{"compound": "Zn₂SiGeP₄", "space_group": "Pc, No. 7", "system": "(2,2) superlattice", "method": "PBEsol", "calculated band gap E_g [eV]": 0.00}
{"compound": "InBr", "space_group": "Fm-3m", "method": "r²SCAN", "remark": "doubtful: it includes the strain energy of another functional's geometry", "formation energy from the elements [eV/atom]": -0.79, "experimental value": "InBr (Cmcm): formation enthalpy = -41.9 kcal/mol, or -0.908 eV/atom (298 K)"}
{"compound": "BaSrNi₂S₆", "space_group": "P3̄m1, No. 164", "system": "(2,2) superlattice", "method": "r2SCAN+rVV10", "formation energy from the elements [eV/atom]": -1.16}
{"compound": "CuAuSn", "space_group": "I4/mmm, No. 139", "method": "r2SCAN+SOC", "remark": "doubtful: it includes the strain energy of another functional's geometry", "formation energy from the elements [eV/atom]": -0.07}
{"compound": "SrCaPd2Ga", "space_group": "C2", "system": "1 + 1 superlattice", "method": "HSE06", "calculated band gap E_g [eV]": 0.00}
{"compound": "LaGaSe₂", "space_group": "Pmn2₁, No. 31", "method": "r²SCAN", "m_e* [m_0]": 0.66}
{"compound": "Zr2B", "space_group": "R-3m", "method": "PBEsol", "DOS near E_F (about ±0.4 eV) [states/eV per atom]": 0.679}
{"compound": "In₄HgSeTeS", "space_group": "Pm, No. 6", "system": "(2,2) superlattice", "method": "PBEsol", "DOS near E_F (about ±0.4 eV) [states/eV per atom]": 0.357}